Calculated properties

Calculations on B<sub>2</sub>BaCdO<sub>6</sub>Sr in No. 8 with HSE06 yield a calculated min. direct gap of 4.765 eV.

With HSE06, we obtain for SSe<sub>2</sub>Zn<sub>3</sub> in No. 119 ((001) biaxial strain, ε = +2.4%) a calculated min. direct gap of 2.516 eV.